| Compound | Space group | System | Theory | Remark | Result | experiment |
|---|---|---|---|---|---|---|
| Al2 Ga1 In1 O6 | R3, No. 146 | - | PBE0@PBE | - | calculated widest gap near the Fermi level 5.656 eV; calculated gap between filled and empty levels 5.656 eV | - |
| chalcopyrite ZnGeP2 | I-42d | (110) surface, 5.8 Å film | PBEsol | - | ionization energy 5.40 eV | - |
| Pb2Si2Ge3C | Fmm2 | - | MACE-MPA-0 (machine-learned potential) | - | energy of formation 0.35 eV/atom | - |
| Al1 In1 O3(11-20) surface | R3c, No. 161 | d_slab = 7.7 Å | PBEsol | - | surface energy 1.42 J/m2 | - |
| ferroelectric lithium niobate | R3c, No. 161 | Nb-site Ta, 1-in-8 replacement | PBE | - | calculated widest gap near the Fermi level 3.441 eV; calculated gap between filled and empty levels 3.441 eV | undoped LiNbO3 (ferroelectric, R3c): optical gap 3.78 eV (direct, optical absorption) |
| rhombohedral Al4C3 | R-3m | neutral C vacancy (6-fold site), under -1.5% of biaxial strain in the (0001) plane, 28-atom cell | HSE06 | doubtful | net spin moment of the cell 0.250 μB; largest spin moment on one atom 0.005 μB | - |
| InGa2PAs2 | Imm2 | (100) surface, 8.1 Å film | PBEsol | - | electron affinity 4.03 eV | - |
| Ge1 Ni1 Pd1 Si1(110) surface | Pmm2, No. 25 | d_slab = 9.3 Å | MACE-MPA-0 (machine-learned potential) | - | surface energy 0.71 J/m2 | - |
| Al1 Ga1 N1 P1(11-20) surface | P3m1, No. 156 | d_slab = 8.7 Å | LDA | - | ionization energy 5.09 eV | - |
| CdHg5S6 | P31m | - | rev-vdW-DF2 | - | volume 26.7 Å³/atom | - |
| cubic barium zirconate | Pm-3m, No. 221 | neutral Ba-site vacancy, simulation box of 40 atoms | PBEsol | doubtful: the moment doesn't fit the electron count, so bands are partly filled on this k-mesh | net spin moment of the cell 0.657 μB; largest spin moment on one atom 0.033 μB | - |
| Cl6 Li2 Re1 | R-3, No. 148 | freestanding sheet, 1L | MACE-MPA-0+D3(BJ) (machine-learned potential) | - | cleavage energy 0.20 J/m2 | - |
| geversite (platinum diantimonide) | - | neutral native Sb interstitial, simulation box of 48 atoms | PBE | - | density of states within about 0.4 eV of the Fermi level 0.288 states/eV per atom | - |
| Al5 As3 P1 Sb1(11-20) surface | R3m, No. 160 | d_slab = 4.1 Å | LDA | doubtful: it includes the strain energy of another functional's geometry | surface energy 0.69 J/m2 | - |
| Ge1 Si1 Sn2(11-20) surface | R3m, No. 160 | 8.6 Å film with H-terminated surfaces | PBE+D3 | - | calculated band gap 0.88 eV | - |
| Mo2 S3 Se5 W2 | P3m1, No. 156 | neutral S-site vacancy (site 3 of 3), simulation box of 36 atoms | PBE+D3(BJ) | - | mean outward shift of the defect site's first shell of neighbours 0.011 Å; largest shift of a host atom 0.091 Å | - |
| Mg2 N4 Si1 Sn1 | Pc, No. 7 | - | PET-MAD-S 1.6 (machine-learned potential) | - | energy of formation -0.90 eV/atom | - |
| C5 Ti2 Zr3(010) surface | C2/m, No. 12 | d_slab = 9.2 Å | PBE | - | surface energy 1.53 J/m2 | - |
| Si3 Sn1 | R3m, No. 160 | - | PBE | - | lattice constant a 4.071 Å; lattice constant c 20.04 Å; density 3.515 g/cm³; mean distance to the nearest neighbour 2.430 Å; shortest distance between two atoms other than H 2.357 Å | - |
| NaLiO | P63/mmc | neutral Na vacancy, 24-atom cell, from the pure elements | PBE | - | defect formation energy 2.23 eV | - |
| Zn2GeO4 | I-42d | (110) surface, 12.6 Å film | PBEsol | - | mean distance to the nearest neighbour 1.813 Å; distance between the film's outermost nuclei 12.42 Å; shortest distance between two atoms 1.721 Å | - |
| hexagonal cadmium sulfide | - | S-site Br, 25% Br-doped | PBE+D3 | doubtful | net spin moment of the cell 0.203 μB; largest spin moment on one atom 0.126 μB | - |
| S3 Se5 Sn4 | Pm, No. 6 | - | PET-OMAD-S+D3(BJ) (machine-learned potential) | - | energy of formation -0.45 eV/atom | - |
| Al2 N1 P1(11-20) surface | R3m, No. 160 | d_slab = 10.3 Å | PBE+D3 | - | calculated band gap 0.81 eV | - |